[GGA-PBEsol] otherwise hydrogen-terminated Si(110) surface, band of the Si-H stretch of SiH bonded to Ge and two Si (one mode per cell) at the reacting site after the step AsH3(g) → AsH2* + H* (at two bonded surface atoms (bare Ge and bare Ge)), 1.3 nm² cell (remark: not checked against measurements; the product may have lower forms): I_IR per cell (E ⊥ surface) = 5.6 km/mol
[optB88-vdW//rev-vdW-DF2] splitting of surface-bound HI into hydrogen and iodine adatoms on the (0001) face of ruthenium precovered with 6.9 chlorine atoms per square nanometer, 1.02 nm² cell (remark: the same calculation in rev-vdW-DF2 missed its lab check on clean surfaces' barriers; the clean surface's value is doubtful): transition-state energy relative to that on the clean surface, both referenced to the gas phase = 0.67 eV
[HSE] N substituting for O near the SiO₂/GaN interfaces on both polar faces, 6.0 Å into the amorphous SiO2 from interface 2, the N face, (000-1), of GaN against SiO2, at a site bonded to 2 Si (remark: one site in one model; a lower electronic state wasn't relaxed; includes a wider rearrangement of the stack; not converged with the cell's size; this method missed its lab check): vertical transition level relative to the valence band maximum of GaN, q = +3 → +2 = 2.35 eV, Franck-Condon shift in the final state of the +3 → +2 charge transition = 1.58 eV, total mass-weighted displacement, +3/+2 = 1.9 amu^½ Å
[HSE] monoclinic HfO₂, S_O–Cuᵢ, charge 0, spin 1/2, on the O site with 3 Hf at a mean 2.08 Å, about C1 symmetry, nucleus: O with 4 Hf at 2.14 to 2.28 Å, 3.01 Å from the atom with the most spin (remark: this charge is never the stable one): p-projected spin magnetization within the atom's PAW sphere = 0.030 electrons
[r²SCAN] titanium boride (TiB₂) (P6/mmm), Mg solute, rich limits set by the pure elements or spontaneous vacancies, ignoring other compounds (remark: this method missed its lab check; may not be converged with the cell's size; this route is in doubt): equilibrium activation energy for diffusion by the Ti vacancy mechanism, relative to its most stable site (Ti-rich limit) = 11.11 eV, Q (V_Ti mechanism, equilibrium, B-rich, from the most stable site) = 7.75 eV
[r²SCAN] amorphous oxide with a metal composition of In:Ga:Zn = 1:3:6, O atom (bonded to 2 Ga and 1 Zn; 3.53 Å from the defect) at interstitial H (charge -1; as H on metal; nearest metals Zn at 1.7 Å, Ga at 1.9 Å, Ga at 2.8 Å, In at 2.8 Å and Zn at 2.9 Å) (remark: not checked against measurements; a learned potential made the glass; usually not the lowest form at this charge; without the cell's charged background, about 0.2 eV higher per unit of positive charge; with the core hole its sign may differ): initial-state O 1s core-level shift (CLS) from the mean O binding energy in the defect-free film = 0.20 eV, initial-state chemical shift of the O 1s XPS binding energy from the same atom's defect-free value = -0.20 eV
[rev-vdW-DF2] reaction Al(N(CH3)2)2(CH3O)* → Al(N(CH3)2)2* + CH3O* on Al-terminated D023-ZrAl3(110) (remark: this method missed its lab check): activation energy (E_a) relative to the adsorbed reactant state = 0.76 eV, apparent activation energy relative to the gas-phase reactant = -2.68 eV
[r2SCAN+rVV10//rev-vdW-DF2] solid Zr(C16H29Si)(C7H7) (C16H29Si has SMILES Cc1c(C(C)C)c(C(C)C)c(C)[c-]1[Si](C)(C)C, C7H7 has SMILES C1=CC=C[CH-]C=C1), molecular crystal, space group Cmce, 4 formula units per primitive cell (remark: the same calculation in rev-vdW-DF2 missed its lab check on differences between like compounds): static sublimation energy without vibrational contributions = 145.4 kJ/mol, sublimation enthalpy at 298 K, estimated as the static lattice energy magnitude minus 2RT = 140.4 kJ/mol
[r2SCAN+rVV10] CaMgSi₂O₆ in the amorphous state, reaction Si-O + HF → Si-F + H-O of one molecule with one Si-O bond, at one 1.6 Å bond picked for a low transition state, with the attacked Si bonded to 4 O, and the leaving O to 1 Si and 2 Ca at angles of 94° and 134° to the bond (remark: this method missed its lab check on reaction energies; a learned potential made the glass; other bonds change too; the search is unsure in glasses with a metal; the attacked bond doesn't fully break): Gibbs free energy of reaction at 25 °C with each gas at 1 bar = -0.02 eV, Gibbs free energy of reaction at 400 °C with each gas at 1 bar = 0.57 eV, Gibbs free energy of reaction at 900 °C with each gas at 1 bar = 1.33 eV
[HSE06 on r2SCAN geometries] amorphous In-Zn oxide (In:Zn = 1:1), In atom (neighbours O at 2.12, 2.13, 2.18, 2.25, 2.35 and 2.46 Å; nearest metal Zn at 3.00 Å; 5.98 Å from the defect) at an O vacancy holding one H (charge 0; as H on metal; the missing O was bonded to 2 In and 1 Zn; nearest metals Zn at 1.9 Å, In at 2.1 Å, In at 2.9 Å, In at 3.2 Å and In at 3.4 Å) (remark: a learned potential made the glass; it may ionize in a larger cell; this form is never the stable one in HSE06): site-projected s spin magnetisation (PAW sphere) = 0.003 electrons, p-projected spin density integrated over the atomic PAW sphere = 0.000 electrons, on-site d spin population (PAW sphere) = 0.000 electrons
[collision-limit rate theory on PW6B95-D3(BJ)//ωB97X-D3(BJ)] vapor-phase ligand metathesis of MoH(O)₂Cl with BH₃ giving MoH₂(O)₂ and BH₂Cl (remark: not checked against measurements; no saddle was found, and the real rate may be far lower; the pair may be trapped as a complex): log10 of an upper limit on the rate constant (cm³ molecule⁻¹ s⁻¹) at 100 °C in the high-pressure limit = -16.3, log10 of an upper limit on the rate constant (cm³ molecule⁻¹ s⁻¹) at 200 °C in the high-pressure limit = -14.7, log10 of an upper limit on the rate constant (cm³ molecule⁻¹ s⁻¹) at 300 °C in the high-pressure limit = -13.7, log10 of an upper limit on the rate constant (cm³ molecule⁻¹ s⁻¹) at 400 °C in the high-pressure limit = -13.0
[ωB97M-V/SMD//B3LYP-D4] Si-Si bond cleavage in Si(SiH₃)(OH)₂-SiH₃ (a cluster model of silicon) by F⁻ in aqueous solution, 1 further explicit water, etchant at 1 mol/L, associative path (remark: this method missed its lab check; the change with temperature is unreliable; with so few waters the barrier may be far off): ΔG‡ at 80 °C (maximum rise in G from the reactants or any prior minimum) = 15.9 kJ/mol, log₁₀(k_TST/s⁻¹) per bond (80 °C, [etchant] = 1 M) = 10.5
[ωB97M-V/C-PCM//B3LYP-D4] cluster-model (Si10, H-capped, (111)-like) corner SiH-Si bond under oxidation by H₂O₂ with HCl in aqueous solution, 3 further explicit waters, etchant at 1 mol/L, its parts already together, one-step oxidation (remark: this method missed its lab check; the change with temperature is unreliable): log10 of the Eyring rate constant per bond (s⁻¹) at 80 °C and 1 M preassociated etchant = -9.6
[binary-encounter-Bethe (BEB) theory on G0W0 levels//ωB97X-D3(BJ)] gaseous RhI(CO)3, name: tricarbonyliodorhodium (remark: not checked against measurements): Maxwellian electron-impact ionization rate coefficient at T_e = 2 eV = 1e-15 m³/s, Maxwellian electron-impact ionization rate coefficient at T_e = 3 eV = 6.5e-15 m³/s, Maxwellian electron-impact ionization rate coefficient at T_e = 5 eV = 3.4e-14 m³/s, Maxwellian electron-impact ionization rate coefficient at T_e = 10 eV = 1.5e-13 m³/s
[optB88-vdW//rev-vdW-DF2] reaction Ni(tmeda)* → Ni* + tmeda* on Si-terminated NiSi2(111) precovered with 15.6 Ni per nm², 1.15 nm² cell, tmeda: tetramethylethylenediamine (remark: this method puts whole depositions too far uphill): reaction energy E_rxn, non-interacting separate adsorbates = -0.03 eV
[PBEsol on r2SCAN geometries] zirconium silicide (ZrSi₂) (Cmcm), Ta_Si, the lowest of the inequivalent sites (remark: not checked against measurements): Ta impurity formation energy, referenced to bulk Ta and bulk Si = 1.87 eV
[r²SCAN] monoclinic O₂Zr (P2₁/c), As_Zr, net spin 0 μB at charge +1 and 1 μB at charge 0 (remark: one charge is never the lowest (negative U); the carrier changes its orbital on the way; from an extrapolated curve; such barriers missed their lab check, and real ones can be far lower): classical electron capture barrier at charge +1 from the configuration coordinate diagram = 0.01 eV
[HSE06 on r2SCAN geometries] amorphous oxide with a metal composition of In:Ga:Zn = 3:2:1, Zn atom (bonded to 5 O; 2.94 Å from the defect) at an O vacancy (charge 0; the missing O was bonded to 2 In, 1 Ga and 1 Zn; nearest metals Ga at 1.5 Å, In at 2.1 Å, In at 2.6 Å, Zn at 2.9 Å and Zn at 3.0 Å) (remark: such values missed their lab check; a learned potential made the glass): ⁶⁷Zn quadrupole coupling C_Q (eQV_zz/h) = 30.8 MHz
[LAK on r2SCAN geometries] In₂O₃ in the amorphous state, In atom (bonded to 6 O; 3.95 Å from the defect) at an O vacancy (charge 0; the missing O was bonded to 4 In; nearest metals In at 1.9 Å, In at 2.1 Å, In at 2.3 Å, In at 2.8 Å and In at 3.9 Å) (remark: such values missed their lab check, which had only other elements; a learned potential made the glass; the structure isn't a minimum in HSE06; it may ionize in a larger cell): ¹¹⁵In C_Q = -148 MHz
[r2SCAN with half a core hole] amorphous oxide with a metal composition of In:Ga:Zn = 2:3:1, O atom (of a hydroxyl; neighbours Ga at 1.87 Å (which has 4 O), Ga at 2.26 Å (5 O), In at 2.32 Å (6 O); H at 0.993 Å; 0.99 Å from the defect) at interstitial H (charge +1; as a hydroxyl; nearest metals Zn at 2.3 Å, Zn at 2.4 Å, Ga at 2.4 Å, Ga at 2.5 Å and In at 3.0 Å), 1 eV broadening, energy scale calibrated to ZnO's measured peak (remark: not checked against measurements; a learned potential made the glass): O K-edge absorption intensity at the top of peak 1 of 2 (as a cross section) = 0.81 Mb, O K-edge absorption cross section at the 2nd of 2 peaks = 1.38 Mb
[HSE06 on r2SCAN geometries] amorphous oxide with a metal composition of In:Ga:Zn = 1:2:1, O atom (bonded to 2 Ga and 1 Zn at 1.85 to 1.95 Å), defect-free, quenched sample 5 (remark: such values missed their lab check; a learned potential made the glass): electric quadrupole coupling constant C_Q of the O-17 nucleus = 5.51 MHz
[r²SCAN] indium gallium oxide (amorphous, 1 In per 5 Ga), O atom (bonded to 2 In and 1 Ga; 2.61 Å from the defect) at an O vacancy holding one H (charge -1; as H on metal; the missing O was bonded to 1 In and 2 Ga; nearest metals Ga at 1.6 Å, In at 1.7 Å, Ga at 2.2 Å, Ga at 3.3 Å and In at 3.4 Å) (remark: such values missed their lab check; a learned potential made the glass; metals trap two of the electrons, and in HSE06 such forms are almost never as stable as charge +1; includes a lasting rearrangement of the glass): electric quadrupole coupling constant C_Q of the O-17 nucleus = 4.64 MHz, asymmetry η_Q of the quadrupole coupling tensor = 0.74
[rev-vdW-DF2//r2SCAN+rVV10] BCl3 adsorbed on AlN(0001), with OH on three in four of the top Al atoms and H2O on the rest, coverage 1.00 per nm², intact (remark: not checked against measurements; the slab has an unscreened polarization field; the surface is metastable, as it has a lower form; a bond of the surface opens): adsorption energy E_ads (negative = exothermic) = -1.78 eV
[r2SCAN+rVV10] initially bare GaN(10-10), after replacing 3.0 N per nm² by 3 Br each, 0.99 nm² cell (remark: a rebuilt layer, which a real surface needn't reach): Bader charge state (average net charge) of newly added Br attached to 2 Ga = -0.51 e, ⟨d(Br–Ga)⟩ for added Br bonded to 2 Ga = 2.476 Å